the gas-phase reaction Si(CH3)2(N(CH3)2)2 + Si(O)(OSiH3)3 → Si(CH2)(CH3)(N(CH3)2)2 + Si(OH)(OSiH3)3 (second reactant: a molecular model of a non-bridging oxygen, which is an Si-O radical; surface modeled: silica) was studied in PW6B95-D3(BJ)//ωB97X-D3(BJ) (remark: not checked against measurements), where its ΔrH(298 K) equals -81.6 kJ mol⁻¹. The reaction BH2* → BH* + H* (decomposition of an adsorbed fragment; the group's H moves to a surface Si atom that is two bonds from its site) at two neighbouring top atoms (Si-BH2 and bare Si) on otherwise H-passivated 4H-SiC(0001) (surface supercell of 0.98 nm²) was studied in rev-vdW-DF2//r2SCAN+rVV10 (remark: not checked against measurements), where its energy of the products relative to the reactants equals 0.53 eV. Within r²SCAN, V_O near the SiO2/4H-SiC(1-100) interface (0.3 Å into the amorphous SiO2 from interface 2, at a site bonded to 2 Si, Fermi level at the VBM of 4H-SiC, against O2 molecules) (remark: one site in one model; not checked against measurements) is found to have a formation energy, charge state +2 of 6.00 eV, a formation energy, charge state +1 of 5.85 eV and a formation energy, charge state 0 of 5.67 eV. Within LAK on r2SCAN geometries, an O atom (bonded to 1 In, 1 Ga and 1 Zn; 3.95 Å from the defect) at an O vacancy (charge +2; the missing O was bonded to 3 In; nearest metals In at 2.4 Å, In at 2.6 Å, In at 2.9 Å, Zn at 3.1 Å and In at 4.0 Å) in InGaZnO4 (amorphous, low density, 4.75 g/cm³) (remark: such values missed their lab check; a learned potential made the glass) is found to have a ¹⁷O quadrupole coupling constant (C_Q) of 5.49 MHz. The point defect C_i in β-Si3N4 (total magnetic moment 1 μB for q = -1 and 0 μB for q = -2, metastable configuration at q = -1) was studied in HISS (remark: such values missed their lab check), where its photoluminescence linewidth at 0 K for recombination of a conduction-band electron with the defect in charge state -1 equals 0.46 eV and its emission FWHM at 0 K for hole capture in charge state -2 equals 0.65 eV. the gas-phase reaction Zr(OiPr)4 → ZrH(OiPr)3 + Me2CO was studied in transition-state theory on ωB97M-V (remark: not checked against measurements; the saddle lies below the separated products), where its log10 k∞ (s⁻¹) at 200 °C equals -7.9, its log10 k∞ (s⁻¹) at 300 °C equals -4.4 and its log10 k∞ (s⁻¹) at 400 °C equals -1.8. Within transition-state theory on rev-vdW-DF2//r2SCAN+rVV10, the reaction Br* + H* → HBr(g) (recombinative desorption) at the two atoms of one dimer (Si-Br and Si-H) on otherwise passivated Si(001)-(2×1):Cl surface (simulation cell of area 2.36 nm²) (remark: r2SCAN+rVV10 missed its lab check on barriers; the products lie above the transition state; the saddle may be that of another motion) is found to have a log₁₀ k at 400 °C (barrier crossing, k in s⁻¹) of -3.3, a log₁₀ k at 600 °C (barrier crossing, k in s⁻¹) of 0.6, a log₁₀ k at 800 °C (barrier crossing, k in s⁻¹) of 3.1 and a log₁₀ k at 1000 °C (barrier crossing, k in s⁻¹) of 4.9. Within ωB97M-V//ωB97X-D3(BJ), the gas-phase dissociation ZnCl(StBu) → Zn(StBu) + Cl (remark: not checked against measurements) is found to have a bond dissociation energy (BDE) at 0 K of 4.53 eV.